Calculated properties

Within HSE06, Fe₂Rh₈Zn₂SnPb₃ in I4/mmm (uniaxial strain ε = -1.6% along [001]) (remark: doubtful: the cells may be in different spin or electronic states, so their differences needn't come from the stated change) is found to have a density of states within about 0.4 eV of the Fermi level of 0.258 states/eV per atom, a spin polarisation near the Fermi level of -13.68 % and a largest spin moment on one atom of 3.506 μB.

Within r²SCAN+rVV10, Zr₂CoNiSb₂ in P4̄m2 is found to have a density of states within about 0.2 eV of the Fermi level of 0.425 states/eV per atom.

Within PBEsol, KTlO in C2/m (uniaxial strain ε = -2.4% along [010]) is found to have a calculated smallest direct gap of 1.746 eV.

Within r2SCAN, Pb₂SiGe₂ in R3m is found to have a density of states within about 0.2 eV of the Fermi level of 0.273 states/eV per atom.

Within optB88-vdW, Ta₂Ni₅Pd₅ in Pmmm (uniaxial strain ε = -1% along [010]) is found to have a density of states within about 0.4 eV of the Fermi level of 0.765 states/eV per atom.

Pd₄Au₂Ag₃ in C2/m was studied in HSE06, where its volume equals 16.4 Å³/atom.

FeCuSi in Cmcm (under 8 GPa pressure) was studied in SevenNet-l3i5 (machine-learned potential), where its volume equals 11.3 Å³/atom.

HfMnAg in I4mm was studied in MACE-MPA-0 (machine-learned potential) (remark: doubtful: it relaxed to a cell whose proportions differ from the given one's by over 8%; without LO-TO splitting), where its highest zone-center phonon equals 152 cm-1.

Within r²SCAN+rVV10, B₂PN in P6̄m2 (0% unlike-species pairs, Pmm2 ordering) is found to have an energy relative to the Amm2 order of 406.2 meV/atom.

RbPuCO₅ in P6₃/mmc was studied in MACE-MPA-0 (machine-learned potential), where its shear modulus (Hill average) equals 21.01 GPa, its Young's modulus (Hill average) equals 52.32 GPa, its elastic constant C11 equals 104.8 GPa, its elastic constant C12 equals 52.73 GPa, its elastic constant C13 equals 7.86 GPa and its elastic constant C33 equals 32.79 GPa.

TiSi₂O₆ in C2 (uniaxial strain ε = +2.4% along [010]) was studied in r2SCAN, where its volume equals 14.7 Å³/atom.

KBi₂NbSe₆ in C2/m was studied in SevenNet-l3i5 (machine-learned potential), where its formation energy equals -0.61 eV/atom.

Within rev-vdW-DF2, VPtS₃Se in Pm (cell parameters taken from SnPtS₃Se) (remark: doubtful: the cells may differ in a second way, such as a distortion that only some of them made, so their differences needn't come from the stated change) is found to have a reflectance at 589 nm of 40.44 %, a refractive index at 589 nm of 3.360 and an extinction coefficient at 589 nm of 1.885.

Ba₂Pb₂As₂O in I4/mmm (cell parameters taken from Ba₂Ca₂As₂O) was studied in r2SCAN, where its calculated band gap equals 0.00 eV.

Zn₃PdGa₂Al₃ in P6̄2m was studied in PBEsol, where its calculated band gap equals 0.00 eV.

Within HSE06+D3, CI4 in Fdd2 (remark: doubtful) is found to have an electron effective mass of 0.74 m_e.